Relaxed structures from a DFT study of Cu on Ga's site at the Ga core of the 30° Shockley partial in GaSb (F-43m)

They can include metastable forms and reference structures, such as a clean host or a free molecule. Learned potentials proposed many of the starting structures, and made any amorphous part.

The defect in the dipole's cell (CuGa287Sb288, charge +1), relaxed in r2SCAN:
576
Lattice="23.1983 -21.2788 1.0439 21.9976 21.2788 -0.9209 0 0 17.3492" pbc="T T T"
Sb 13.515 10.176 -0.38
Ga 16.038 11.055 -0.252
Ga 31.077 11.061 -0.314
Sb 18.606 6.636 -0.192
Sb 26.133 6.62 -0.153
Ga 21.116 7.511 -0.156
Ga 28.627 7.506 -0.205
Sb 21.085 10.167 -0.178
Sb 28.591 10.157 -0.221
Ga 23.592 11.045 -0.171
Sb 16.063 13.722 -0.234
Ga 18.585 14.598 -0.157
Ga 26.09 14.587 -0.169
Sb 23.71 3.083 -0.061
Ga 18.675 3.982 -0.115
Ga 26.203 3.966 -0.082
Sb 23.59 13.703 -0.141
Sb 26.117 17.243 -0.094
Sb 18.65 17.259 -0.079
Ga 21.172 18.155 -0.045
Sb 21.348 -0.45 0.085
Ga 16.465 0.449 0.069
Ga 23.84 0.43 0.07
Ga 21.5 -3.102 0.204
Sb 14.021 -0.482 0.156
Ga 14.037 -3.145 0.308
Ga 29.05 -3.113 0.291
Sb 31.686 -7.516 0.449
Ga 11.609 -6.827 0.501
Sb 11.627 -4.213 0.508
Sb 34.213 -3.897 0.46
Sb 9.078 -7.585 0.637
Ga 34.203 -6.578 0.554
Ga 6.606 -3.131 0.767
Ga 36.756 -3.029 0.905
Sb 6.649 -0.453 0.925
Ga 4.213 0.481 1.031
Sb 44.57 -0.454 1.153
Ga 42.085 0.448 1.198
Sb 36.907 -0.375 1.332
Sb 4.566 3.12 1.298
Ga 7.122 3.987 1.373
Sb 7.179 6.647 1.481
Ga 37.309 4.048 1.597
Sb 37.354 6.69 1.651
Ga 9.716 7.494 1.698
Sb 12.361 3.043 1.835
Sb 34.817 3.232 1.823
Ga 32.349 7.591 1.821
Sb 32.336 10.224 1.84
Ga 12.254 11.089 1.763
Sb 14.812 6.632 1.869
Sb 17.31 10.174 1.929
Sb 10.365 -0.674 2.003
Ga 14.868 3.973 1.956
Ga 29.95 3.981 2.025
Sb 22.376 6.624 2.024
Sb 29.885 6.638 1.957
Ga 17.329 7.514 1.959
Ga 24.878 7.502 2.016
Sb 24.842 10.157 1.996
Ga 27.34 11.037 1.956
Ga 19.825 11.052 1.986
Sb 19.838 13.712 2.014
Sb 27.329 13.689 1.982
Ga 22.348 14.595 2.037
Sb 19.946 3.091 2.079
Sb 27.464 3.087 2.093
Ga 22.448 3.97 2.096
Sb 22.4 17.254 2.117
Ga 24.906 18.151 2.1
Sb 32.491 -0.443 2.195
Ga 27.588 0.433 2.23
Ga 22.76 -17.267 2.334
Sb 25.108 -0.459 2.251
Sb 17.617 -0.448 2.299
Ga 12.734 0.436 2.267
Ga 20.107 0.442 2.257
Sb 20.255 -18.168 2.362
Sb 22.832 -14.612 2.425
Ga 25.343 -13.727 2.44
Ga 22.828 -6.644 2.45
Sb 22.766 -3.99 2.384
Ga 17.757 -3.101 2.403
Ga 25.267 -3.111 2.395
Ga 17.846 -13.707 2.488
Sb 17.853 -11.057 2.52
Sb 25.367 -11.07 2.477
Ga 20.351 -10.177 2.475
Ga 27.882 -10.192 2.527
Sb 20.327 -7.523 2.462
Sb 27.873 -7.534 2.505
Ga 15.316 -6.657 2.539
Sb 15.275 -4.003 2.486
Sb 30.347 -3.989 2.499
Ga 30.388 -6.648 2.589
Ga 10.335 -3.263 2.614
Ga 32.855 -3.06 2.557
Ga 34.794 0.71 2.637
Sb 32.94 -11.105 2.694
Ga 12.848 -10.211 2.665
Sb 12.834 -7.57 2.696
Sb 35.475 -7.511 2.751
Ga 7.824 -6.715 2.823
Sb 7.838 -4.071 2.882
Ga 38.005 -6.655 2.969
Sb 38.06 -3.991 3.041
Ga 8.105 0.452 2.989
Ga 40.607 -3.127 3.142
Sb 3.049 -0.459 3.2
Ga 0.577 0.457 3.251
Sb 40.878 -0.47 3.362
Ga 38.41 0.401 3.425
Sb 8.431 3.066 3.528
Sb 38.539 3.088 3.708
Ga 36.113 7.562 3.838
Ga 10.998 3.88 3.927
Sb 10.994 6.57 3.899
Ga 33.629 4.174 3.993
Sb 33.591 6.783 3.987
Ga 13.514 7.495 4.012
Sb 13.517 10.173 3.957
Ga 31.086 11.069 4.03
Sb 18.599 6.63 4.146
Ga 28.632 7.518 4.129
Sb 28.596 10.17 4.117
Ga 16.039 11.053 4.085
Sb 16.061 13.719 4.105
Sb 16.153 3.09 4.17
Sb 31.214 3.092 4.182
Ga 18.668 3.973 4.226
Sb 26.14 6.626 4.187
Ga 21.11 7.509 4.183
Sb 21.085 10.167 4.159
Ga 23.592 11.049 4.167
Sb 23.6 13.708 4.195
Ga 18.583 14.592 4.186
Ga 26.104 14.595 4.168
Sb 26.153 17.255 4.241
Sb 23.717 3.087 4.278
Ga 26.209 3.971 4.254
Sb 18.642 17.251 4.269
Ga 21.16 18.15 4.299
Sb 28.814 -0.457 4.434
Sb 21.393 -0.45 4.422
Ga 16.297 0.445 4.437
Ga 23.877 0.436 4.414
Ga 31.285 0.413 4.382
Sb 23.999 -18.161 4.495
Ga 19.02 -17.268 4.549
Ga 26.52 -17.261 4.517
Ga 21.511 -3.103 4.545
Sb 13.794 -0.475 4.549
Sb 19.085 -14.611 4.636
Sb 26.596 -14.605 4.612
Ga 21.585 -13.722 4.602
Sb 21.6 -11.065 4.64
Ga 24.107 -10.183 4.641
Sb 24.089 -7.527 4.627
Ga 19.077 -6.643 4.632
Sb 19.019 -3.99 4.571
Sb 26.543 -3.997 4.585
Ga 14.01 -3.124 4.649
Ga 29.05 -3.104 4.631
Ga 29.12 -13.727 4.682
Sb 29.156 -11.063 4.709
Ga 16.606 -10.178 4.7
Sb 16.583 -7.53 4.693
Ga 26.599 -6.653 4.658
Sb 14.12 -11.083 4.794
Ga 31.682 -10.184 4.834
Sb 31.697 -7.507 4.781
Ga 11.545 -6.646 4.849
Sb 34.245 -3.886 4.785
Ga 34.217 -6.573 4.88
Sb 11.521 -3.977 4.861
Sb 9.068 -7.564 4.981
Ga 6.665 -3.145 5.099
Ga 36.82 -3.09 5.217
Sb 6.909 -0.478 5.206
Ga 34.899 0.705 5.163
Ga 4.408 0.453 5.327
Sb 44.528 -0.461 5.521
Sb 37.194 -0.464 5.616
Ga 42.061 0.454 5.577
Sb 4.592 3.11 5.625
Ga 7.135 3.979 5.691
Sb 7.19 6.643 5.806
Ga 37.353 4.072 5.892
Sb 37.37 6.706 5.983
Ga 9.722 7.495 6.028
Sb 34.887 3.203 6.077
Ga 12.255 11.091 6.097
Sb 12.321 3.025 6.192
Sb 14.798 6.617 6.212
Ga 32.352 7.585 6.183
Sb 32.339 10.219 6.189
Ga 14.847 3.95 6.302
Ga 29.948 3.983 6.328
Sb 29.884 6.639 6.293
Ga 17.32 7.504 6.298
Sb 17.307 10.165 6.266
Sb 24.839 10.157 6.334
Ga 19.823 11.046 6.324
Ga 27.337 11.034 6.296
Sb 27.322 13.684 6.328
Sb 19.95 3.093 6.415
Sb 27.466 3.087 6.433
Ga 22.45 3.973 6.432
Sb 22.376 6.626 6.36
Ga 24.877 7.504 6.352
Sb 19.841 13.706 6.352
Ga 22.351 14.594 6.371
Sb 22.407 17.253 6.449
Ga 24.914 18.157 6.427
Sb 32.775 -0.373 6.476
Sb 17.644 -0.453 6.572
Sb 25.118 -0.455 6.614
Ga 20.124 0.444 6.56
Ga 27.604 0.434 6.599
Sb 20.256 -18.162 6.701
Ga 22.762 -17.261 6.675
Sb 22.773 -3.986 6.727
Ga 17.757 -3.106 6.727
Ga 25.276 -3.108 6.737
Sb 22.832 -14.605 6.764
Ga 17.862 -13.699 6.819
Ga 25.342 -13.715 6.779
Sb 25.372 -11.058 6.813
Ga 20.357 -10.171 6.815
Sb 20.33 -7.519 6.805
Sb 27.889 -7.517 6.84
Ga 22.832 -6.64 6.791
Sb 15.276 -4.009 6.805
Sb 30.381 -3.961 6.827
Ga 12.569 0.421 6.768
Sb 17.859 -11.05 6.86
Ga 27.889 -10.179 6.866
Ga 15.321 -6.662 6.863
Ga 30.409 -6.628 6.921
Ga 32.893 -3.017 6.869
Sb 32.943 -11.104 7.029
Ga 12.85 -10.219 6.96
Sb 12.838 -7.58 6.958
Sb 35.473 -7.508 7.088
Ga 10.304 -3.257 7.14
Ga 7.815 -6.722 7.175
Ga 38.007 -6.671 7.315
Sb 7.814 -4.083 7.259
Sb 38.062 -4.009 7.395
Ga 40.602 -3.126 7.493
Sb 3.1 -0.452 7.472
Ga 0.624 0.458 7.549
Ga 7.934 0.478 7.494
Sb 40.837 -0.463 7.743
Sb 10.288 -0.666 7.752
Ga 38.383 0.492 7.795
Sb 8.391 3.089 7.884
Sb 38.537 3.144 8.045
Sb 10.983 6.578 8.24
Ga 36.119 7.578 8.172
Ga 10.975 3.893 8.276
Ga 33.641 4.045 8.276
Sb 33.63 6.694 8.309
Sb 13.514 10.176 8.295
Ga 13.507 7.498 8.35
Ga 16.041 11.045 8.424
Ga 31.076 11.062 8.371
Sb 16.068 13.709 8.446
Sb 16.17 3.087 8.505
Sb 31.194 3.119 8.517
Sb 18.604 6.638 8.484
Sb 26.132 6.622 8.524
Ga 21.114 7.512 8.52
Ga 28.627 7.504 8.468
Sb 21.083 10.168 8.499
Sb 28.592 10.156 8.454
Ga 23.589 11.047 8.506
Sb 23.589 13.704 8.537
Ga 18.588 14.592 8.523
Ga 26.089 14.588 8.508
Ga 31.456 0.477 8.647
Sb 23.713 3.084 8.615
Ga 18.672 3.984 8.56
Ga 26.206 3.969 8.592
Sb 26.116 17.244 8.584
Sb 18.655 17.253 8.608
Ga 21.177 18.152 8.636
Sb 28.953 -0.447 8.747
Ga 16.459 0.45 8.744
Sb 24.008 -18.16 8.828
Ga 26.53 -17.263 8.844
Sb 14.017 -0.482 8.831
Sb 21.351 -0.448 8.766
Ga 23.845 0.432 8.758
Ga 19.04 -17.259 8.894
Sb 26.601 -14.607 8.941
Ga 21.59 -13.717 8.942
Sb 19.006 -3.984 8.909
Sb 26.568 -3.982 8.922
Ga 21.501 -3.1 8.88
Sb 19.089 -14.602 8.976
Ga 29.127 -13.737 9.013
Sb 21.609 -11.06 8.978
Sb 29.158 -11.07 9.044
Ga 16.598 -10.179 9.037
Ga 24.115 -10.176 8.98
Sb 16.569 -7.527 9.032
Sb 24.103 -7.519 8.963
Ga 19.065 -6.639 8.971
Ga 26.615 -6.641 8.994
Ga 14.035 -3.144 8.983
Ga 29.085 -3.102 8.968
Sb 14.099 -11.055 9.131
Sb 31.693 -7.509 9.12
Sb 34.221 -3.894 9.122
Ga 31.682 -10.188 9.17
Ga 11.608 -6.826 9.176
Ga 34.213 -6.583 9.223
Sb 11.625 -4.213 9.183
Sb 9.078 -7.584 9.317
Ga 6.604 -3.128 9.444
Ga 36.781 -3.125 9.559
Sb 6.646 -0.452 9.605
Ga 4.209 0.481 9.713
Sb 44.593 -0.459 9.846
Sb 37.122 -0.469 9.928
Ga 42.118 0.451 9.908
Sb 4.564 3.121 9.974
Ga 7.12 3.987 10.048
Sb 7.178 6.647 10.156
Ga 37.381 4.077 10.263
Sb 37.37 6.713 10.322
Ga 9.715 7.494 10.372
Ga 12.251 11.09 10.437
Ga 34.88 0.712 10.5
Sb 12.359 3.044 10.51
Sb 34.868 3.307 10.502
Sb 14.81 6.634 10.544
Ga 32.369 7.557 10.496
Sb 32.345 10.198 10.511
Ga 14.866 3.974 10.631
Sb 29.892 6.636 10.629
Ga 17.327 7.516 10.637
Sb 17.308 10.176 10.61
Ga 27.339 11.036 10.631
Sb 10.363 -0.674 10.679
Ga 29.949 3.981 10.702
Sb 22.374 6.626 10.698
Ga 24.875 7.504 10.691
Sb 24.841 10.158 10.671
Ga 19.823 11.052 10.664
Sb 19.836 13.712 10.696
Sb 27.329 13.688 10.657
Ga 22.346 14.595 10.715
Sb 19.944 3.092 10.753
Sb 27.47 3.083 10.764
Ga 22.446 3.972 10.768
Sb 22.398 17.253 10.8
Ga 24.904 18.151 10.779
Sb 25.157 -0.453 10.917
Ga 12.732 0.437 10.942
Ga 20.099 0.443 10.93
Ga 27.659 0.431 10.899
Sb 20.264 -18.162 11.045
Ga 22.769 -17.263 11.013
Sb 17.611 -0.449 10.972
Sb 32.6 -0.446 10.954
Sb 22.836 -14.607 11.101
Ga 25.347 -13.723 11.115
Ga 20.358 -10.17 11.148
Sb 20.333 -7.518 11.134
Ga 22.836 -6.638 11.122
Sb 22.776 -3.983 11.056
Ga 17.755 -3.102 11.077
Ga 25.281 -3.106 11.067
Ga 17.866 -13.697 11.162
Sb 25.373 -11.063 11.151
Sb 17.859 -11.049 11.194
Ga 27.889 -10.185 11.201
Sb 27.885 -7.523 11.179
Ga 15.315 -6.66 11.212
Sb 15.273 -4.006 11.16
Sb 30.377 -3.975 11.18
Ga 12.85 -10.217 11.335
Ga 30.404 -6.641 11.266
Ga 10.334 -3.263 11.289
Ga 32.912 -3.097 11.265
Sb 32.938 -11.105 11.369
Sb 12.834 -7.576 11.368
Sb 35.467 -7.509 11.433
Ga 7.823 -6.713 11.5
Ga 38.003 -6.674 11.646
Sb 7.838 -4.071 11.558
Sb 38.054 -4.014 11.734
Ga 8.107 0.453 11.665
Ga 40.593 -3.127 11.82
Sb 3.047 -0.46 11.887
Ga 0.574 0.455 11.949
Sb 40.838 -0.463 12.04
Ga 38.376 0.462 12.172
Sb 8.431 3.067 12.203
Sb 38.53 3.134 12.419
Ga 36.121 7.558 12.522
Ga 10.998 3.881 12.602
Sb 10.993 6.571 12.574
Sb 13.513 10.176 12.633
Ga 33.618 4.109 12.743
Sb 33.612 6.733 12.66
Ga 13.513 7.497 12.687
Ga 31.092 11.058 12.699
Sb 16.152 3.09 12.843
Sb 18.598 6.63 12.822
Ga 28.636 7.515 12.804
Sb 21.084 10.166 12.835
Sb 28.598 10.167 12.788
Ga 23.592 11.048 12.843
Ga 16.035 11.059 12.766
Sb 16.052 13.727 12.793
Ga 26.105 14.594 12.843
Sb 23.718 3.086 12.946
Sb 31.19 3.098 12.874
Ga 18.667 3.973 12.9
Ga 26.21 3.969 12.927
Sb 26.142 6.624 12.857
Ga 21.109 7.508 12.858
Sb 23.6 13.707 12.871
Ga 18.575 14.6 12.863
Sb 26.154 17.253 12.916
Sb 18.627 17.261 12.952
Ga 21.148 18.152 12.977
Sb 21.397 -0.45 13.084
Sb 28.889 -0.456 13.107
Ga 16.295 0.445 13.11
Ga 23.884 0.435 13.067
Sb 23.997 -18.161 13.177
Ga 19.026 -17.261 13.233
Ga 26.519 -17.262 13.195
Sb 19.02 -3.99 13.242
Ga 21.513 -3.103 13.214
Sb 13.793 -0.476 13.223
Ga 31.378 0.45 13.169
Sb 19.088 -14.604 13.317
Sb 26.594 -14.607 13.288
Ga 21.588 -13.719 13.278
Sb 21.603 -11.061 13.315
Ga 24.11 -10.181 13.315
Sb 24.093 -7.523 13.3
Ga 19.078 -6.644 13.305
Ga 26.605 -6.649 13.332
Sb 26.553 -3.991 13.257
Ga 14.01 -3.125 13.323
Ga 29.065 -3.109 13.314
Ga 29.118 -13.729 13.357
Sb 29.153 -11.066 13.385
Ga 16.606 -10.182 13.375
Sb 16.583 -7.532 13.366
Sb 14.118 -11.086 13.467
Ga 31.678 -10.189 13.51
Sb 31.69 -7.514 13.463
Ga 11.546 -6.65 13.522
Sb 11.522 -3.98 13.535
Sb 34.242 -3.895 13.509
Ga 34.206 -6.576 13.568
Sb 9.071 -7.573 13.651
Ga 6.666 -3.144 13.774
Ga 36.811 -3.049 13.887
Sb 6.913 -0.478 13.882
Ga 4.413 0.452 14.005
Sb 44.488 -0.457 14.205
Sb 36.967 -0.411 14.201
Ga 42.002 0.447 14.279
Sb 4.593 3.109 14.301
Ga 7.136 3.979 14.367
Sb 7.189 6.643 14.481
Ga 37.299 4.101 14.609
Cu 34.841 0.707 14.733
Sb 37.372 6.729 14.675
Ga 9.722 7.495 14.703
Sb 34.872 3.168 14.815
Ga 12.253 11.092 14.775
Sb 12.322 3.025 14.867
Sb 14.798 6.617 14.887
Ga 32.364 7.564 14.858
Sb 17.306 10.168 14.943
Sb 32.342 10.204 14.855
Ga 14.848 3.951 14.976
Ga 29.937 3.988 15.037
Sb 22.378 6.624 15.032
Sb 29.885 6.641 14.968
Ga 17.319 7.505 14.974
Ga 24.879 7.501 15.024
Sb 24.841 10.155 15.007
Ga 19.822 11.048 14.998
Ga 27.339 11.032 14.968
Sb 19.839 13.708 15.025
Sb 27.325 13.682 15.001
Ga 22.35 14.595 15.045
Sb 19.951 3.091 15.087
Sb 27.458 3.083 15.105
Ga 22.451 3.97 15.103
Sb 22.405 17.254 15.121
Ga 24.913 18.156 15.1
Sb 17.646 -0.454 15.242
Ga 20.127 0.441 15.226
Ga 27.593 0.427 15.245
Sb 25.109 -0.458 15.265
Sb 32.725 -0.406 15.305
Sb 20.242 -18.168 15.387
Ga 22.75 -17.267 15.355
Sb 22.824 -14.611 15.441
Sb 22.77 -3.987 15.398
Ga 17.758 -3.107 15.4
Ga 25.273 -3.11 15.406
Ga 12.572 0.421 15.443
Ga 17.864 -13.689 15.501
Ga 25.334 -13.723 15.455
Sb 25.363 -11.067 15.489
Sb 17.86 -11.043 15.537
Ga 20.358 -10.168 15.49
Ga 27.878 -10.193 15.542
Sb 20.33 -7.516 15.479
Sb 27.871 -7.536 15.518
Ga 15.321 -6.664 15.537
Ga 22.832 -6.641 15.463
Sb 15.277 -4.011 15.479
Sb 30.353 -3.997 15.514
Ga 12.85 -10.223 15.637
Sb 12.838 -7.582 15.632
Ga 30.386 -6.654 15.603
Ga 32.846 -3.036 15.586
Sb 32.941 -11.105 15.705
Sb 35.466 -7.508 15.771
Ga 7.818 -6.724 15.844
Ga 10.306 -3.259 15.813
Sb 7.817 -4.085 15.931
Ga 37.989 -6.637 15.997
Sb 38.029 -3.969 16.086
Sb 3.095 -0.452 16.142
Ga 40.571 -3.108 16.17
Ga 0.616 0.456 16.217
Ga 7.941 0.479 16.168
Sb 10.292 -0.667 16.426
Sb 40.703 -0.441 16.423
Ga 38.179 0.465 16.456
Sb 8.394 3.09 16.559
Sb 38.496 3.124 16.733
Sb 10.984 6.579 16.915
Ga 36.102 7.582 16.862
Ga 10.977 3.894 16.951
Ga 33.638 4.059 16.969
Sb 33.612 6.704 17.01
Ga 13.509 7.498 17.025
Sb 16.172 3.086 17.179
Sb 31.187 3.107 17.198
Ga 31.303 0.446 17.326
Sb 28.839 -0.463 17.432
Sb 24.007 -18.163 17.502
Ga 26.528 -17.266 17.518
Ga 18.999 -17.273 17.572
Sb 26.598 -14.61 17.615
Ga 21.577 -13.726 17.619
Sb 24.089 -7.53 17.639
Ga 19.064 -6.64 17.646
Sb 19.005 -3.985 17.583
Sb 26.542 -3.998 17.597
Sb 19.076 -14.614 17.655
Ga 29.125 -13.74 17.688
Sb 21.6 -11.068 17.653
Sb 29.154 -11.075 17.719
Ga 16.595 -10.178 17.715
Ga 24.105 -10.186 17.656
Sb 16.568 -7.527 17.708
Ga 26.599 -6.654 17.67
Sb 14.096 -11.051 17.812
Ga 31.678 -10.192 17.847
